Simulation summary

[LAK on r2SCAN geometries] AlP (F-43m) at a substitutional Ge doping level of 7.6×10²⁰ cm⁻³ (Al-site dopant fraction x = 3.12%), neutral dopants on a regular lattice, r2SCAN cell of the dopant-free crystal, SOC off (remark: not checked against measurements; dopant states pin the Fermi level, so the carrier count is an estimate): Ge contribution to the conduction band minimum = 3.8 %, spin splitting at the bottom of the conduction band (E_minority − E_majority) = 0.019 eV
[TASK on r2SCAN geometries] Be-doped AlP (F-43m, 6.25% of Al sites substituted, 1.5×10²¹ cm⁻³), neutral dopants on a regular lattice, r2SCAN cell of the dopant-free crystal, SOC off (remark: the same calculation in HSE06 missed its lab check): rigid-band m*_opt of the dopant-free host at matched hole concentration = 0.653 mₑ, unscreened plasma frequency ħω_p (rigid-band model of the undoped host, same hole density) = 1.79 eV
[transition-state theory on HSE06-D3(BJ)//r2SCAN+rVV10 with a ωB97M-V cluster correction] Si(100)-(2×1), with one H on each dimer atom, etch step (*Si)2(*SiH)Si• + IF5(g) → (*Si)2(*SiH)SiF + IF4(g) (the dangling bond taking F from IF5), 1.18 nm² cell (remark: r2SCAN+rVV10 missed its lab check on barriers; semilocal DFT tends to lower or remove radicals' barriers): log10 of the reaction rate per free site in s⁻¹ from the gas phase at 1 Torr and 25 °C = 0.8, log10 of the reaction rate per free site in s⁻¹ from the gas phase at 1 Torr and 250 °C = 1.4, log10 of the reaction rate per free site in s⁻¹ from the gas phase at 1 Torr and 600 °C = 2.0, decadic logarithm of the barrier-crossing rate constant in s⁻¹ from the adsorbed state at 25 °C = 6.7, decadic logarithm of the barrier-crossing rate constant in s⁻¹ from the adsorbed state at 250 °C = 9.5, decadic logarithm of the barrier-crossing rate constant in s⁻¹ from the adsorbed state at 600 °C = 11.1
[r2SCAN+rVV10] (101) surface of α-cristobalite SiO₂ with 4.9 Q³ silanols per nm², reaction O-H* + [Cu(iPr-amd)]2 → O-Cu2(iPr-amd)* + HiPr-amd (first ligand exchange; iPr-amd = N,N'-diisopropylacetamidinato), slab area 1.63 nm² per cell (remark: this method missed its lab check on barriers): forward barrier from the adsorbed state = 0.48 eV, energy of the transition state with respect to the infinitely separated reactants = -1.20 eV, reverse activation energy relative to the adsorbed products = 0.06 eV, largest energy rise from any state to any later state along the reaction coordinate, including product desorption = 1.75 eV
[HSE06-D3(BJ)//r2SCAN+rVV10 with a ωB97M-V cluster correction] Ge(100)-(2×1), with one F on each dimer atom, etch step (*Ge)GeF3 + HCl(g) → *GeH + GeClF3(g) (HCl breaking the last Ge-Ge back bond; once the site has reacted with 2 F2), 1.28 nm² cell (remark: not checked against measurements): adsorption energy ΔE_ads of the unreacted species (more negative = more strongly bound) = -0.34 eV
[harmonic transition-state theory on RPBE//rev-vdW-DF2] reaction Ti(CH3)2Cp2* + H* → Ti(CH3)2(Cp)* + CpH* on Si-terminated C54-TiSi2(111) precovered with 13.2 H per nm², cell cross-section 1.82 nm^2 (remark: the surface itself rearranges; the layer rearranges into a lower form than its reference; the layer has a lower arrangement that the search missed; the search may have missed a lower arrangement of the layer; may include a further rebuilding of the surface; only an estimate, as no saddle converged; may be too fast, as any rise to the separated fragments isn't counted): base-10 logarithm of the per-site forward rate constant in s⁻¹ at 200 °C and unit coverages = -3.5, base-10 logarithm of the per-site forward rate constant in s⁻¹ at 300 °C and unit coverages = -0.5, base-10 logarithm of the per-site forward rate constant in s⁻¹ at 400 °C and unit coverages = 1.6
[HSE06 on r2SCAN geometries] amorphous Ga-Zn oxide (Ga:Zn = 1:1), Zn atom (neighbours O at 1.90, 1.90, 2.10 and 2.19 Å; nearest metal Zn at 3.05 Å; 4.84 Å from the defect) at an O vacancy holding one H (charge 0; as H on metal; the missing O was bonded to 1 Ga and 3 Zn; nearest metals Zn at 1.8 Å, Zn at 1.9 Å, Ga at 1.9 Å, Ga at 2.9 Å and Zn at 3.0 Å) (remark: not checked against measurements; a learned potential made the glass; it may ionize in a larger cell; the isotropic part lacks core polarization; this form is never the stable one in HSE06): a_iso(⁶⁷Zn) = 30.7 MHz, ⁶⁷Zn hyperfine coupling A_xx (smallest-magnitude principal value) = 29.9 MHz, ⁶⁷Zn hyperfine principal value (intermediate in magnitude) = 30.3 MHz, largest-magnitude principal value of the ⁶⁷Zn hyperfine tensor = 31.9 MHz
[r2SCAN+rVV10] a single In adatom on monolayer 1T-HfS2 (remark: may depend on the cell and k-mesh): d_TS(ad–S), shortest, lowest-barrier hop = 2.80 Å, transition-state height above the clean surface's topmost atom, for the lowest-barrier hop = 2.10 Å, net Bader charge at the saddle point of the lowest-energy hopping path = 0.74 e, magnitude of the adatom's Hirshfeld magnetic moment (spin only) at the easiest hop's transition state = 0.00 μ_B
[r2SCAN] gallium zinc oxide (amorphous, 2 Ga per 1 Zn), O atom (bonded to 3 Ga; 3.31 Å from the defect) at an O vacancy (charge +2; the missing O was bonded to 2 Ga and 1 Zn; nearest metals Ga at 2.1 Å, Zn at 2.1 Å, Ga at 2.5 Å, Zn at 2.8 Å and Ga at 3.1 Å) (remark: such values missed their lab check; a learned potential made the glass; includes a lasting rearrangement of the glass): C_Q(¹⁷O) = 4.63 MHz, EFG tensor asymmetry = 0.30
[PBEsol] layered hexagonal (held flat) Zn0.67Mg0.33O with Ga on 8.33% of the cation sites and compensating vacancies on 4.17% of the cation sites, stress-free, one quasi-random Zn26Mg16Ga4O48 cell (remark: not checked against measurements): lattice constant a = 3.433 Å, lattice constant c = 4.353 Å
[LAK on r2SCAN geometries] indium zinc oxide (amorphous, 5 In per 1 Zn), O atom (bonded to 4 In at 2.12 to 2.24 Å), quenched, defect-free, sample ID 6 (remark: such values missed their lab check; a learned potential made the glass): C_Q(¹⁷O) = -2.02 MHz
[PBEsol on r2SCAN geometries] additional platinum atom in the amorphous Si₂N₂O matrix, electron chemical potential at midgap (remark: not checked against measurements; a learned potential made the glass; the guest binds to a flaw of the glass in some cells): charge state with the lowest formation energy = 0.00 e
[HSE06 ΔSCF on r2SCAN+rVV10 geometries] clean In₀.₅Ga₀.₅As(110), surface As atom (bonded to Ga and In, and to O of the adsorbate; 1.1 Å above the adsorbate-free surface's top heavy atom) beside intact adsorbed O2, at a coverage of 0.69/nm² (remark: its lab check passed, but had no case like this; the alloy is an ordered stand-in; a bond of the surface opens): As 3d5/2 CLS relative to the substrate component = 0.79 eV
[r2SCAN] barium-doped Hf₀.₅Zr₀.₅O₂, antipolar orthorhombic phase (Pbca), 6.25% of cation sites doped, 3.12% of oxygen sites vacant as compensation, epitaxial constraint: polar phase (001), biaxial strain +2%, orientation of lowest energy for this phase, 1 SQS, Hf₁₅Zr₁₅Ba₂O₆₂ (remark: not checked against measurements): shortest lattice parameter of the pseudocubic cell = 4.975 Å, median of the three pseudocubic lattice parameters = 5.152 Å, length of the longest pseudocubic cell edge = 5.419 Å
[r2SCAN] extra Ag atom in ordinary-density amorphous SiO₂ built by bond switching, defect charge -1, energetically preferred site of each cell, arithmetic mean over cells (remark: this method missed its lab check; the glass is a bond-switching model): separation of the silver atom from its closest neighbor = 2.25 Å
[G0W0@ωB97X-D3(BJ)//ωB97X-D3(BJ)] gaseous SiMe2(nPr), name: dimethyl(propyl)silicon (remark: not checked against measurements): BE of occupied level 1 (levels counted from the highest, degeneracies grouped) = 7.4 eV, BE of occupied level 2 (levels counted from the highest, degeneracies grouped) = 10.4 eV, BE of occupied level 3 (levels counted from the highest, degeneracies grouped) = 11.0 eV, BE of occupied level 4 (levels counted from the highest, degeneracies grouped) = 12.2 eV, BE of occupied level 5 (levels counted from the highest, degeneracies grouped) = 12.2 eV, BE of occupied level 6 (levels counted from the highest, degeneracies grouped) = 12.8 eV
[r2SCAN] V_Ga near the SiO₂/Al₀.₂₅Ga₀.₇₅N interface on the polar faces of Al₀.₂₅Ga₀.₇₅N, d = 1.2 Å from interface 2 into Al₀.₂₅Ga₀.₇₅N, (000-1) N-face of Al₀.₂₅Ga₀.₇₅N abutting SiO₂, NN: 4 N (remark: one site in one model; the defect moves or rebonds away from this site; not converged with the cell's size; an unsure charge correction; the same calculation in HSE06 missed its lab check): U_eff (q = -2) = 0.39 eV
[r2SCAN on HSE06 geometries] monoclinic ZrO₂ (space group P2₁/c, no. 14), Y_Zr–Hᵢ, charge +1, spin 1/2, about C1 symmetry, nucleus: Zr with 7 O at 2.08 to 2.19 Å, 2.08 Å from the atom with the most spin (remark: a lower, rearranged state exists; the isotropic part is numerically unsure by about 3 MHz; the isotropic part lacks core polarization; in a test radical the isotropic part was over 25% off the all-electron value): isotropic component of the ⁹¹Zr hyperfine tensor = 11.5 MHz
[binary-encounter-Bethe (BEB) theory on G0W0 levels//ωB97X-D3(BJ)] gaseous WCl2Br, name: bromodichlorotungsten (remark: not checked against measurements): total ionisation cross section σ_ion for 70 eV electrons = 16.4 Å², total ionisation cross section σ_ion for 100 eV electrons = 15.6 Å², total ionisation cross section σ_ion for 200 eV electrons = 11.9 Å², total ionisation cross section σ_ion for 500 eV electrons = 6.81 Å², total ionisation cross section σ_ion for 1000 eV electrons = 4.08 Å²
[rev-vdW-DF2] HCOOH* → CHOH* + O* on Ru(0001) precovered with 5.9 CH₃/nm², cell cross-section 1.02 nm^2 (remark: this method missed its lab check on clean surfaces' barriers; any barrier to entering the layer is left out): E_a,app (from the gas-phase reactant) = 0.23 eV
[r2SCAN] cubic CoFe (space group Pm-3m, no. 221), stretched along [110], otherwise unconstrained: true stress σ at a tensile strain of 1% = 3.21 GPa, true stress σ at a tensile strain of 2.5% = 7.77 GPa, true stress σ at a tensile strain of 5% = 14.8 GPa, true stress σ at a tensile strain of 7.5% = 21.1 GPa, true stress σ at a tensile strain of 10% = 26.5 GPa, true stress σ at a tensile strain of 12.5% = 31.1 GPa
[r2SCAN] indium zinc oxide (amorphous, 1 In per 5 Zn), O atom (bonded to 1 In and 3 Zn; 2.67 Å from the defect) at interstitial H (charge -1; as H on metal; nearest metals Zn at 1.6 Å, Zn at 1.7 Å, Zn at 2.4 Å, Zn at 2.5 Å and In at 3.1 Å) (remark: not checked against measurements; a learned potential made the glass; usually not the lowest form at this charge; without the cell's charged background, about 0.2 eV higher per unit of positive charge; with the core hole its sign may differ): O 1s BE shift (initial state only) vs. mean O BE of the defect-free film = -0.33 eV, O 1s BE shift (initial state only, same atom, defective minus pristine) = -0.16 eV
[r2SCAN] indium gallium oxide (amorphous, 1 In per 1 Ga), O atom (bonded to 3 In and 1 Ga; 3.98 Å from the defect) at interstitial H (charge +1; as a hydroxyl; nearest metals In at 2.7 Å, In at 2.7 Å, In at 2.8 Å, Ga at 3.0 Å and Ga at 3.4 Å) (remark: such values missed their lab check; a learned potential made the glass): C_Q(¹⁷O) = -2.52 MHz, EFG tensor asymmetry = 0.87
[PBE0-D3(BJ)//ωB97X-D3(BJ)] product adduct in the gas-phase ligand-exchange reaction of RuHF₄ with BH₃ to give RuH₂F₃ and BH₂F, spin multiplicity 4 (remark: not checked against measurements): enthalpy relative to the separated reactants at 298 K = -67.6 kJ mol⁻¹